Calculations on the gas-phase dissociative ionization e⁻ + H2O → OH + H⁺ + 2 e⁻ with r2SCAN-D4//ωB97X-D3(BJ) (remark: not checked against measurements) yield a thermodynamic threshold (T = 0 K) of 18.47 eV.
Calculations on the YH₂⁺ + OH + 2e⁻ channel in electron ionization of gas-phase YH₂(OH) with B2GP-PLYP-D3(BJ)//ωB97X-D3(BJ) (remark: not checked against measurements) yield a thermodynamic threshold (T = 0 K) of 11.83 eV.
Calculations on the gas-phase DEA reaction (CF₃)₂CHOH + e⁻ → CF₃CH(CF₂)OH⁻ + F (parent molecule: hexafluoroisopropanol) with r2SCAN-D4//ωB97X-D3(BJ) (remark: not checked against measurements) yield a thermodynamic threshold (T = 0 K) of 3.74 eV.
Calculations on the gas-phase dissociative ionization e⁻ + SiMe3(OCH2CF3) → SiMe2(OCH2CF3)⁺ (rearranged) + CH3 + 2 e⁻ with PBE0-D3(BJ)//ωB97X-D3(BJ) (remark: not checked against measurements) yield a thermodynamic threshold (T = 0 K) of 9.87 eV.
Calculations on PtF⁺ formation from gas-phase PtF₂ (e⁻ + PtF₂ → PtF⁺ + F + 2e⁻) with r2SCAN-D4//ωB97X-D3(BJ) (remark: not checked against measurements; a ground state's spin is unsure) yield a thermodynamic threshold (T = 0 K) of 14.89 eV.
Calculations on the gas-phase DEA channel SiF₂(OSiH₃) + e⁻ → SiF₂ + SiH₃O⁻ with PBE0-D3(BJ)//ωB97X-D3(BJ) (remark: not checked against measurements) yield a thermodynamic threshold (T = 0 K) of 0.58 eV.
Calculations on the gas-phase dissociative ionization e⁻ + C4F10 → n-C4F9⁺ + F + 2 e⁻ (parent molecule: decafluorobutane) with B2GP-PLYP-D3(BJ)//ωB97X-D3(BJ) (remark: this method's mean absolute error is over its lab check's limit) yield a thermodynamic threshold (T = 0 K) of 14.18 eV.
With r2SCAN-D4//ωB97X-D3(BJ), we obtain for the gas-phase dissociative ionization e⁻ + NHtBu → (CH3)2CNH⁺ + CH3 + 2 e⁻ (parent molecule: tert-butylaminyl radical) (remark: not checked against measurements) a thermodynamic threshold (T = 0 K) of 9.34 eV.
Calculations on the dissociative (e,2e) ionization of gas-phase Se(OH) to OH⁺ and neutral Se with CCSD(T)//ωB97X-D3(BJ) (remark: not checked against measurements) yield a thermodynamic threshold (T = 0 K) of 15.69 eV.
Calculations on the gas-phase ion-pair formation e⁻ + HNEtMe → CH3NHCHCH3⁺ + H⁻ + e⁻ (parent molecule: ethylmethylamine) with B2GP-PLYP-D3(BJ)//ωB97X-D3(BJ) (remark: not checked against measurements) yield a thermodynamic threshold (T = 0 K) of 8.52 eV.
Calculations on the reaction TaCl₅(thf)(g) + e⁻ → TaCl₄(thf)(g) + Cl⁻(g) (thf: tetrahydrofuran) with ωB97M-V//ωB97X-D3(BJ) (remark: not checked against measurements) yield a thermodynamic threshold (T = 0 K) of -0.01 eV.
Calculations on the gas-phase dissociative electron attachment e⁻ + As(OMe)3 → As(OMe)2⁻ + OCH3 with CCSD(T)//ωB97X-D3(BJ) (remark: not checked against measurements) yield a thermodynamic threshold (T = 0 K) of 2.45 eV.